HfCp2Me2 adsorbed on α-cristobalite SiO2(101) with 4.9 single silanols per nm², non-dissociative adsorption, θ = 0.61 nm⁻² | r2SCAN+rVV10 | net Bader charge on the adsorbate 0.03 e | vacuum level shift on adsorption -0.02 eV